Computed values

Crystal	Space group	System	Theory	Result	measured
CaSnTe2	P4/mmm, tetragonal	-	DFT-LDA	compression modulus 50 GPa	-
BaAgSb	P-6m2, hexagonal	-	PET-OMAD-S (machine-learned potential)	single-crystal elastic constant C44 17.32 GPa; ν_VRH 0.262; longitudinal acoustic velocity (polycrystalline average) 3.325 km/s; transverse elastic wave velocity in the polycrystal 1.889 km/s; θ_D from elastic constants 199.4 K	-
zinc selenide (ZnSe)	-	+3% strain applied along the [111] axis	DFT (PBEsol)	theoretical bandgap energy 1.08 eV	ZnSe (F-43m): band gap = 2.7 eV (p-type)
CaCoSn	P4/nmm, tetragonal	-	r²SCAN+rVV10	electronic DOS in a window of about ±0.2 eV centered on the Fermi energy 0.569 states/eV per atom; DOS spin polarization near E_F -14.91 %; largest atomic spin magnetic moment 1.657 μB	-
PbSn2ZnSe2S2	Cm	-	DFT-LDA	hole effective mass (harmonic mean over directions) 0.237 m₀; PbSn2ZnS4–PbSn2ZnSe4 mixing energy (Cm endmembers as reference) 7.587 meV per atom	-
Co2ZrGe2	I4/mmm, tetragonal	-	r²SCAN+rVV10	heat of formation -0.45 eV atom⁻¹	-
SrHSI	P63mc, hexagonal	in the unit cell of SrHSBr	HSE06 hybrid DFT	average nearest-neighbor distance ⟨d_NN⟩ 2.227 angstrom; average I-site bond length (6 nearest neighbors) 3.327 angstrom	-
IrPt3Rh4	R-3m, rhombohedral	P = 4.5 GPa	HSE06 hybrid DFT	atomic volume 14.0 Å³ per atom	-
Nb3W4Mo	P4/mmm, tetragonal	-	DFT (PBEsol)	electron-phonon resistivity at 300 K 4.3 μΩ·cm	-
ScCd3AlO6	R3m, rhombohedral	P = 8 GPa	DFT (PBEsol)	theoretical smallest direct gap 0.671 eV	-
ordered Mg0.5Cd0.5Pd	Fm-3m, cubic	in the unit cell of MgPd2Cu	r²SCAN+D3(BJ)-ATM	electronic DOS in a window of about ±0.2 eV centered on the Fermi energy 0.356 states/eV per atom; average Fermi velocity 8.650 10⁵ m/s; Drude plasma energy ħω_p averaged over directions 7.828 eV; product of resistivity and electron mean free path, averaged over directions 8.221 10⁻¹⁶ Ω m²	-
RbK2ReO4	I-4, tetragonal	under biaxial strain of +0.8% in the (001) plane	HSE06 hybrid DFT	atomic volume 20.0 Å³ per atom	-